Calculated properties

According to a mean-field microkinetic model on optB88-vdW//rev-vdW-DF2 (worse than guessing on published processes), Ni grown by thermal ALD on Ni(111) from Ni(dmap)2/CH3CH2OH (doses: 10 Pa for 2 s then 100 Pa for 10 s, with 5 s purges, dmap: 1-dimethylamino-2-propoxide) (remark: this model missed its lab check; the model has no sink for the precursor's carbon, so any that stays limits growth; unlimited, CVD-like growth from an endless supply of gas, with solid C favoured; the precursor alone deposits more if its residues can form a compound) has a net Ni deposition per ALD cycle at 300 °C of 0.74 atoms/nm².